crystal & symmetry & case & theory & remark & result & experiment \\
\hline
Au$_5$YLa$_4$ & P4/mmm & (101) face, 14.4 Å film & SevenNet-0 (machine-learned potential) & - & surface energy 0.7 J/m² & - \\
Fe$_6$MgP$_4$ & P-6m2 & arsenic substituting for phosphorus (6-fold site), 1 in 12 & DFT-PBEsol & - & substitution energy 1.2 eV & - \\
ScGeTaO6 & P42nm & (100) surface, 9.3 Å film & HSEsol & - & ionization potential 8.9 eV & - \\
AgZn4 & I4/mmm & neutral Ag vacancy, 25-atom cell & SOGGA & - & density of states within about 0.4 eV of the Fermi level 0.283 states/eV per atom & - \\
Ag3Cu2Al5 & Cm & neutral Al vacancy (next to 4 Ag, 6 Al and 2 Cu), 30-atom cell, from the pure elements & DFT-PBEsol & doubtful & formation energy 0.4 eV & - \\
B8N3P4As & Pmm2 & - & GFN1-xTB (tight binding) & - & bulk modulus 206 GPa & - \\
InCdAg$_3$Au$_4$ & Cm & - & optB88-vdW & doubtful: it includes the strain energy of another functional's geometry & energy of mixing from Au4Ag3In2 and Au4Ag3Cd2 in the C2/m structure 4.719 meV/atom & - \\
CuSr$_2$ & Pnma & barium substituting for strontium (site 1 of 2), 1 in 16 & DFT-r2SCAN & - & lattice constant a 6.965 Å; lattice constant b 4.325 Å; lattice constant c 15.68 Å; mean distance from the doped site to its 3 nearest neighbours 3.265 Å; change in volume per atom 1.194 % & - \\
Cr$_3$MoV$_4$ & Pmmm & neutral vanadium vacancy (next to 4 Cr and 4 Mo), 32-atom cell, from the pure elements & DFT-PBEsol & - & formation energy 3.6 eV & - \\
ordered Cs$_{0.5}$Na$_{0.5}$CdSb & P-3m1 & bismuth substituting for antimony, 1 in 8 & DFT (LDA) & - & density of states within about 0.4 eV of the Fermi level 0.152 states/eV per atom & - \\
PtLaI & P-3m1 & - & rVV10 & without LO-TO splitting & highest zone-center phonon frequency 161 cm⁻¹ & - \\
ZrTl$_2$F$_6$ & P-3m1 & (10-10) face, 15.8 Å film & vdW-DF3-opt2 & - & electron affinity 2.4 eV & - \\
ScRu2P2 & I4/mmm & - & DFT-PBEsol & without LO-TO splitting & highest zone-center phonon frequency 517 cm⁻¹ & - \\
Fr2CuF5 & P4/mmm & O substituting for F (5-fold site), 5% O & r2SCAN+D3(BJ) & doubtful: the cells may differ in a second way, such as a distortion that only some of them made, so their differences needn't come from the stated change & density of states within about 0.4 eV of the Fermi level 0.062 states/eV per atom; spin polarisation near the Fermi level 38.67 %; net spin moment of the cell 5 μB; largest spin moment on one atom 1.203 μB & - \\
MnCu2Al Heusler alloy & Fm-3m & (110) surface, 6.2 Å film & DFT-HSE06 & - & calculated band gap 0.0 eV & bulk MnCu2Al (Heusler, Fm-3m): band gap = 0 eV (metallic, no gap) \\
AlCuNb & I4mm & (110) face, 8.1 Å film & DFT-PBEsol & - & surface energy 2.0 J/m² & - \\